HSE06 hybrid DFT run on anatase titania (space group I4₁/amd), Sn incorporated on the Ti sublattice (SnTi), charge +1, spin 1/2, about C2v symmetry, nucleus: Ti with 6 O at 1.81 to 2.13 Å, 2.13 Å from the atom with the most spin, mean of 2 alike finished: principal ⁴⁷Ti hyperfine value (smallest in size) = 2.51 MHz, principal ⁴⁷Ti hyperfine value (middle in size) = 2.95 MHz, principal ⁴⁷Ti hyperfine value (largest in size) = 3.06 MHz, core-polarization part of the isotropic ⁴⁷Ti hyperfine coupling = -0.99 MHz